## CsRbK2Se2 [P4mm]
r2SCAN+D3(BJ) results
reciprocal of the direction-averaged inverse hole effective mass: 1.586 mₑ